{"formula": "MgTe (magnesium telluride)", "case": "(10-10)-oriented slab, with a thickness of about 12 Å", "xc": "LAK", "valence band maximum below the vacuum level [eV]": 6.1}
{"formula": "ordered W0.5Mo0.5Te2", "sg": "C2/m", "case": "freestanding sheet, 1L", "xc": "HSE06@PBE", "valence band maximum below the vacuum level [eV]": 4.9}
{"formula": "ilmenite-type LN(11-20) surface", "sg": "R-3", "case": "10.4 Å thin film", "xc": "PBE", "valence band maximum below the vacuum level [eV]": 7.1}
{"formula": "ordered Sn0.5Ge0.5O2(100) surface", "sg": "Cmmm", "case": "9.8 Å thin film", "xc": "PBE", "valence band maximum below the vacuum level [eV]": 7.7}
{"formula": "CdCl2 (cadmium(II) chloride)", "sg": "R-3m", "case": "freestanding sheet, 5-layer slab", "xc": "r²SCAN+D4", "valence band maximum below the vacuum level [eV]": 8.3}
{"formula": "GeSb2Se2Te2", "sg": "R3m", "case": "freestanding sheet, 1L", "xc": "rev-vdW-DF2", "remark": "doubtful", "valence band maximum below the vacuum level [eV]": 6.0}
{"formula": "CdTeMoO6", "sg": "P-42_1m", "case": "freestanding sheet, 2-layer slab", "xc": "HSE06@PBE", "valence band maximum below the vacuum level [eV]": 8.9}
{"formula": "MoSSe", "sg": "P-3m1", "case": "freestanding sheet, 2-layer slab", "xc": "PBE", "valence band maximum below the vacuum level [eV]": 4.6}
{"formula": "CuPt-ordered Ga2PAs", "sg": "R3m", "case": "(11-20) surface, 6.0 Å film", "xc": "revPBE", "valence band maximum below the vacuum level [eV]": 5.2}
{"formula": "thortveitite-type indium disilicate(110) surface", "case": "5.1 Å thin film", "xc": "PBE+D3(BJ)", "valence band maximum below the vacuum level [eV]": 7.4}
{"formula": "ordered In0.5Al0.5YN2(11-20) surface", "sg": "P3m1", "case": "3.6 Å thin film", "xc": "RPBE", "valence band maximum below the vacuum level [eV]": 3.4}
{"formula": "ZnSe (zinc(II) selenide)", "case": "(110)-oriented slab, roughly 10 Å in thickness, outermost Se sites occupied by O", "xc": "HSE06@PBE", "valence band maximum below the vacuum level [eV]": 5.9}